Compound  Functional  Reactant Ni-C distance to the leaving group [Å]  Overall Wiberg-Mayer bond order between the leaving ligand and the rest of the complex  Relaxed force constant of the breaking bond [N/m]  Bader charge of the leaving ligand in the reactant [e]  Electronic bond dissociation energy without fragment relaxation [kJ/mol]
gas-phase reaction Ni(CO)3(SMe2) → Ni(CO)2(SMe2) + CO  PBE0-D3(BJ)  1.782  0.69  248  -0.19  183
gas-phase reaction Ni(CO)3(OH2) → Ni(CO)2(OH2) + CO  PBE0-D3(BJ)  1.781  0.71  236  -0.18  178